Calculations on Ag2GeS3 (Cc) with r²SCAN+rVV10 yield a formation energy of -0.29 eV/atom. As measured, Ag2GeS3 (Cmc21) has a formation enthalpy of -198 kJ/mol (298 K, EMF). Calculations on BiAs3Te6 (R3m) with HSE06+D3 yield a formation energy of -0.04 eV/atom. With r²SCAN+rVV10, we obtain for FeCd15Sn16As24P8 (P1) a formation energy of -0.16 eV/atom. Calculations on SnO (Cmce) with vdW-DF3-opt2 yield a formation energy of -1.31 eV/atom. Measurements on SnO (P4/nmm) find a formation enthalpy of -280.7 kJ/mol (298 K). With DFT-r2SCAN, we obtain for Ge3Te4 (R-3m) a formation energy of -0.01 eV/atom. Calculations on Ni7SnTa16O48 (P-1) with r²SCAN+U yield a formation energy of -2.77 eV/atom. With DFT-r2SCAN, we obtain for Pt6B (C2/c) a formation energy of -0.10 eV/atom. With r²SCAN+rVV10, we obtain for SnTe5 (P-3m1) a formation energy of -0.04 eV/atom. Calculations on Tl2Hg3Te4 (C2/c) with r²SCAN+rVV10 yield a formation energy of -0.24 eV/atom. Calculations on Ni5O8 (C2/m) with r²SCAN+U yield a formation energy of -0.88 eV/atom. With r²SCAN+rVV10, we obtain for gamma-MoC (P-6m2) a formation energy of -0.19 eV/atom. In experiments on it, the formation enthalpy is -8.4 kJ/mol (simple hexagonal, 298 K). With r²SCAN0, we obtain for Pd8Pt7WF48 (R-3) a formation energy of -1.76 eV/atom. Calculations on In2TeS4 (I4/m) with r²SCAN+rVV10 yield a formation energy of -0.50 eV/atom. With DFT-HSE06, we obtain for Ba3ZnTiWO9 (P3m1) a formation energy of -2.74 eV/atom. With DFT-r2SCAN, we obtain for Sc6Pt5Ag (Immm) a formation energy of -1.15 eV/atom. Calculations on KZnAsO4 (I-4) with r²SCAN+rVV10 yield a formation energy of -1.71 eV/atom.